Computed values

When Sc_Zn⁰ (12-fold site) in hexagonal ScZn2 (#194) (36 atoms per supercell) is calculated with hybrid DFT (HSE06), the density of states within about 0.4 eV of the Fermi energy is 0.560 states/eV per atom.
We ran HISS on the (110) surface of AgAu3Sn (C2/c) (9.1 Å film) (remark: doubtful: it includes the strain energy of another functional's geometry) and found that its surface energy per unit area is 0.69 J/m2.
We ran PET-MAD-S 1.6 (machine-learned potential) on Sb3TeSe (P2/m) (remark: doubtful: it relaxed to a cell whose proportions differ from the given one's by over 8%) and found that its speed of sound (shear waves, polycrystal) is 1.618 km s⁻¹ and its θD^el is 173.8 K.
We ran DFT-PBEsol on the (100) surface plane of monoclinic Ta4In (#12) (13.5 Å slab) and found that its density of states within about 0.2 eV of the Fermi energy is 1.117 states/eV per atom.
When a neutral Cs interstitial in CsPdO6I (P312) (27-atom cell, from the pure elements) is calculated with rev-vdW-DF2 (remark: doubtful: it includes the strain energy of another functional's geometry), the energy of formation is -1.64 eV.
When the (10-10) surface plane of hexagonal Na3Ba3PBi2 (#189) (21.7 Å slab) is calculated with DFT-PBEsol, the surface energy per unit area is 0.60 J/m2.
We ran DFT-PBEsol on the (10-11) surface plane of rhombohedral ScVO3 (#148) (8.5 Å slab) and found that its net magnetization is 0.40 μB/atom.
When Al substituting for C in K2MgC2O6 (R-3m) (1 in 8) is calculated with vdW-DF-C09 (remark: doubtful: it includes the strain energy of another functional's geometry), the ΔE_sub is 0.35 eV.
When the (100) surface plane of orthorhombic In2GaAs3 (#36) (8.2 Å slab) is calculated with DFT-PBEsol, the surface energy per unit area is 0.49 J/m2.
When Y3Ag2Al (P4/mmm) is calculated with PET-OMAD-S (machine-learned potential), the cell volume per atom is 22.9 Å3/atom.
We ran DFT (r2SCAN) on tetragonal PtCu5 (#123) and found that its cell volume per atom is 12.1 Å3/atom.
We ran PBEsol+DMFT on orthorhombic Co4CN (#43) and found that its maximum long-time d-shell magnetic moment in the paramagnetic phase is 0.244 Bohr magnetons, its max. d-shell μ_inst is 1.513 Bohr magnetons and its mass enhancement m*/m is 1.587.